Computed values

With OFR2, we obtain for MgGeO3 (space group P2_1/m, #11) (at 3 GPa) a hole effective mass (harmonic mean over directions) of 3.752 m0.

Calculations on Cr2SrO5 (space group P2_1/m, #11) with PBEsol yield a formation energy from the elements of -2.2 eV per atom.

Calculations on rhombohedral MoLu6O12 (space group R-3, #148) ([0001] axis strained uniaxially by -3%) with PET-OMat-S+D3(BJ) (machine-learned potential) yield a volume per atom of 12 Å³ per atom.

Calculations on Hf5Cd4Al (space group P4/mmm) with vdW-DF2 yield an electronic density of states near the Fermi level (within about 0.2 eV) of 0.904 states/eV per atom.

Calculations on MnBr2Cl (space group Ama2, #40) with r²SCAN+rVV10 yield a net magnetization of 1.0 μB per atom.

With TPSSh, we obtain for AgC2N3 (space group Cmcm, #63) (uniaxial [001] strain of +2%, laterally clamped) a calculated smallest direct gap of 4.098 eV.

Calculations on Sc4SiSe3 (space group Cmmm, #65) with r²SCAN yield a volume per atom of 21 Å³ per atom.

With r²SCAN, we obtain for SrCu5Te6 (space group C2/m) a crystal density of 6.384 g/cm^3, an avg. NN distance rNN of 2.624 angstrom, a length of lattice vector a of 7.807 angstrom, a lattice parameter b of 12.15 angstrom, a lattice constant c of 7.035 angstrom and an angle β between the conventional lattice vectors a and c of 114.1 deg.

With MACE-MPA-0 (machine-learned potential), we obtain for Ni6RhMn (space group Fmmm, #69) a shear modulus (VRH average) of 88.94 GPa, a Young's modulus E in the Hill approximation of 231.3 GPa, a Hill-averaged Poisson ratio of 0.300, a vL (polycrystal) of 5.872 km/s, a polycrystalline shear wave velocity of 3.137 km/s and an elastic-constant Debye temperature TD of 459.4 K.

Calculations on FeTlCl6 (space group R-3, #148) (up-up-down spin configuration) with HSE06 yield a net magnetization of 0.2 μB per atom.

With PBEsol, we obtain for CuPN2 (space group I-42d, #122) ([001] axis strained uniaxially by -0.8%) a volume per atom of 9 Å³ per atom.

With r²SCAN, we obtain for Ba3ScMn2O9 (space group P-3m1) (remark: not the ground state) a formation energy from the elements of -2.8 eV per atom.

Calculations on AlAgS2 (space group R3m, #160) with LAK yield a formation energy from the elements of -0.9 eV per atom.

Calculations on CoTaHf2Si4 (space group Pmm2, #25) with r²SCAN-L (remark: doubtful: it includes the strain energy of another functional's geometry) yield a formation energy from the elements of -0.3 eV per atom.

Calculations on GaFeV (space group I4mm, #107) with HSE06 yield a volume per atom of 12 Å³ per atom.

With PBEsol, we obtain for Ga2NSb (space group P3m1, #156) a crystal density of 6.332 g/cm^3, an avg. NN distance rNN of 2.222 angstrom, a length of lattice vector a of 3.163 angstrom, a lattice constant c of 33.33 angstrom and a mean distance d_avg of the 4 nearest atoms from the N site of 1.952 angstrom.

With PBEsol, we obtain for AlGaB2P4 (space group P3m1, #156) (remark: doubtful: the gap is so narrow that the bands may be inverted) a hole effective mass (harmonic mean over directions) of 0.370 m0.

Calculations on GaAl3S4F4 (space group P3m1, #156) with HSE06+D3 yield a compression modulus of 28 GPa.

With PBEsol, we obtain for Mg4Li3Ge (space group R-3m) a formation energy from the elements of -0.1 eV per atom.

With r²SCAN, we obtain for PtFe7 (space group Pmmm, #47) (constrained to the Fe7Ni lattice) a compression modulus of 249 GPa.

Calculations on SnGe3Pb10 (space group R3m, #160) with HSE06 yield a calculated bandgap energy of 0.0 eV.

Calculations on Zn2CsI5 (space group C2, #5) with PBEsol yield a formation energy from the elements of -1.0 eV per atom.

Calculations on Zn3Ti5 (space group Cmmm, #65) (constrained to the Ti5Al3 lattice) with LDA yield an electronic density of states near the Fermi level (within about 0.2 eV) of 1.297 states/eV per atom.

With HSE06, we obtain for WSnO5 (space group C2, #5) (uniaxial [010] strain of +3%, laterally clamped) a calculated bandgap energy of 3.9 eV.

With PBEsol, we obtain for Ag2Zn2AlGaSe6 (space group P1) a lowest zone-center optical phonon frequency (negative if imaginary) of 33.87 cm^-1.

With rVV10, we obtain for C15H26O3S (space group P1, #1) (at 1.5 GPa) a length of lattice vector a of 5.133 angstrom, a lattice parameter b of 6.266 angstrom, a lattice constant c of 11.54 angstrom, a crystal density of 1.440 g/cm^3, an avg. NN distance rNN of 1.125 angstrom and a min. O–1NN distance of 0.987 angstrom.

With LDA, we obtain for Cr2S3Se (space group P3m1, #156) ((0001)-plane biaxial strain: +1%, cell clamped out of plane) (remark: doubtful: the gap is so narrow that the bands may be crossed or inverted) a calculated bandgap energy of 0.1 eV.

With TM, we obtain for 2H-WTe2 (at 1 GPa) a strong-absorption edge at α = 10 × 10⁴ cm⁻¹ of 1.411 eV, a spectral reflectance at 589 nm of 45.35 %, a refractive index at 589 nm of 4.689, an extinction coefficient at 589 nm of 1.399, a refractive index at 193 nm of 1.617 and an extinction coefficient at 193 nm of 1.984.

With PBEsol, we obtain for BiInCuAu3 (space group P3m1, #156) (constrained to the Ni3CuInBi lattice) an electronic density of states near the Fermi level (within about 0.2 eV) of 0.263 states/eV per atom.

With SevenNet-l3i5 (machine-learned potential), we obtain for InAu5 (space group P-62m, #189) a compression modulus of 114 GPa.

Calculations on HgMg3N2O (space group P4/mmm, #123) with PBEsol yield a compression modulus of 122 GPa.

Calculations on ReRbO3Cl (space group P2_1/m, #11) with r²SCAN (remark: doubtful: the result may have an error that comes from the set-up or the analysis) yield a largest atomic spin magnetic moment of 0.313 Bohr magnetons.